First-principles data

HSE06+D3(BJ) predicts that Nb2S8SnTi (P-1) has a computed VBM–CBM gap of 0.00 eV.

MVS gives KBiF6 (potassium hexafluorobismuthate) (P312) a computed VBM–CBM gap of 4.66 eV.

DD-RSH-CAM predicts that CdSSe3Zn3 (P3m1) (using the MgZn3SSe3 cell parameters) has a computed VBM–CBM gap of 2.48 eV.

HSE06 gives Ca2Ga3Zn (Cm) a computed VBM–CBM gap of 0.00 eV.

Experiment gives MoRh2 (ε, hexagonal, P63/mmc) a band gap of 0 eV (a metal, no gap). HSE06 predicts that MoRh2 (Cmcm) has a computed VBM–CBM gap of 0.00 eV.

HSE06 gives AgBr3Na2 (Immm) a computed VBM–CBM gap of 3.50 eV.

HSE06+D3(BJ) gives GaIn3SSe3 (R3m) (applied [1-100]–[0001] shear of +3%) a computed VBM–CBM gap of 1.24 eV.

vdW-DF-cx predicts that CdSnTe4Zn2 (I-4) has a computed VBM–CBM gap of 0.46 eV.